Calculated properties

Calculations on orthorhombic Zn2GaSbN4 in Pna2_1 with r2SCAN+rVV10 yield a density of 6.37 g/cm³, an energy above competing phases of 3 meV/atom and a cohesive energy of 3.77 eV/atom.

With DFT-PBEsol, we obtain for tetragonal SmFe2Si2 in I4/mmm a density of 7.10 g/cm³ and a states at Fermi level of 0.79 per eV per atom.